First-principles data

formula & space group & system & theory & remark & result \\
\hline
LiAgH2 & Pmn21 & - & LDA & - & hole eff. mass (directional harmonic avg.) 0.342 m_0; shear modulus (VRH average) 25.77 GPa; E$_{Hill}$ 67.49 GPa; isotropic Poisson ratio (VRH) 0.309; longitudinal sound velocity v$_l$ (polycrystalline) 4.306 km/s \\
Sc$_2$ZnSiO$_6$ & I4/m, No. 87 & under 8 GPa pressure & GLLB-SC & doubtful & hole eff. mass (directional harmonic avg.) 1.470 m_0 \\
BaCaTi$_2$O$_6$ (barium calcium titanium oxide) & Amm2, No. 38 & - & PBE+U & - & hole eff. mass (directional harmonic avg.) 1.248 m_0 \\
Si$_5$GeN$_8$ & Pm, No. 6 & - & LDA & - & hole eff. mass (directional harmonic avg.) 1.028 m_0 \\
Be3HgO4 & I-42m & - & PBE+D3(BJ) & doubtful & hole eff. mass (directional harmonic avg.) 1.940 m_0 \\
Ba2ZnTeO6 & Fm-3m & - & PBEsol & doubtful & hole eff. mass (directional harmonic avg.) 1.109 m_0 \\
Ga2SeS & R3m & +3.38% shear strain between [1-100] and [0001] & PBE & - & hole eff. mass (directional harmonic avg.) 0.308 m_0 \\
KH$_2$PO$_3$Te & Cm, No. 8 & - & r2SCAN & doubtful & hole eff. mass (directional harmonic avg.) 1.735 m_0 \\
Na$_6$AsPO$_8$ & P23, No. 195 & under 5 GPa pressure & r2SCAN & doubtful & hole eff. mass (directional harmonic avg.) 4.305 m_0 \\
WMoO$_6$ (tungsten molybdenum oxide) & C2/m, No. 12 & - & PBE & doubtful: the gap is so narrow that the bands may be inverted & hole eff. mass (directional harmonic avg.) 1.901 m_0 \\
PbGeSi$_4$N$_8$ & F$\bar{4}$3m, No. 216 & - & revPBE & doubtful & hole eff. mass (directional harmonic avg.) 0.816 m_0 \\
Li$_2$CdZnF$_6$ (lithium cadmium zinc fluoride) & R3, No. 146 & (11$\bar{2}$0) biaxial strain, ε$_∥$ = -1.5%, ε$_⊥$ = 0 & PBEsol & doubtful & hole eff. mass (directional harmonic avg.) 3.567 m_0 \\
ordered InTe₀.₂₅Se₀.₂₅S₀.₅ & - & sheet & r2SCAN & - & hole eff. mass (directional harmonic avg.) 0.290 m_0 \\
ZrGeSi2O8 & I-4 & +0.75% biaxial strain in the (001) plane & PBEsol & doubtful & hole eff. mass (directional harmonic avg.) 1.277 m_0 \\
GaIn$_3$O$_6$ (gallium indium oxide) & Cm, No. 8 & (001) biaxial strain, ε$_∥$ = +2.4%, ε$_⊥$ = 0 & PBE & doubtful & hole eff. mass (directional harmonic avg.) 1.919 m_0 \\
h-BN & - & under 1.5 GPa pressure & rev-vdW-DF2 & doubtful & hole eff. mass (directional harmonic avg.) 0.914 m_0 \\
PbGeSSe & Pmc21 & -0.5% biaxial strain in the (010) plane & PBEsol & doubtful & hole eff. mass (directional harmonic avg.) 0.457 m_0 \\
CaTlAlN2 & Cm & - & PBE & doubtful & hole eff. mass (directional harmonic avg.) 1.460 m_0 \\
Ba$_2$SrTi$_3$O$_9$ (barium strontium titanium oxide) & P4mm, No. 99 & ε$_{biax}$ = -2.4% in the (001) plane & PBE & - & hole eff. mass (directional harmonic avg.) 1.555 m_0; elastic strain energy 10.73 meV/atom; average in-plane stress (tensile positive) -4.934 GPa \\
CsNaPb$_2$Cl$_6$ (cesium sodium lead chloride) & P4/mmm, No. 123 & - & WC & - & hole eff. mass (directional harmonic avg.) 0.183 m_0 \\
W$_4$Se$_7$S & Cm, No. 8 & - & PBE+D3(BJ) & - & hole eff. mass (directional harmonic avg.) 0.814 m_0 \\
sulvanite-type TaCu$_3$Se$_4$ & P$\bar{4}$3m, No. 215 & +0.8% uniaxial strain parallel to [111] & r²SCAN+D3(BJ) & - & hole eff. mass (directional harmonic avg.) 0.626 m_0; elastic strain energy 0.244 meV/atom; uniaxial stress (+ tensile, − compressive) 0.442 GPa \\
PbO (lead oxide) & - & free-standing 2D crystal & LDA & doubtful & hole eff. mass (directional harmonic avg.) 0.626 m_0 \\
Hg$_2$PbSeTe$_2$ & Imm2, No. 44 & same cell size and shape as PbCd$_2$SeTe$_2$ & r2SCAN & doubtful & hole eff. mass (directional harmonic avg.) 0.386 m_0 \\